Computed values

Within DFT (LDA), orthorhombic AlIn3As4 (Pmmm, no. 47) is found to have a DOS within ~0.2 eV of EF of 0.361 states/eV per atom. In experiments on BN (P63mc), the bulk modulus is 400 GPa (wurtzite, 300 K). w-boron nitride (P63mc, no. 186) was studied in DFT-PBEsol, where its bulk modulus equals 387 GPa.